Computed values

intermetallic Ta2Mo3Co3 (Amm2) (external pressure of 10 GPa) was studied in PBE, where its average volume per atom equals 14.0 Å³/atom.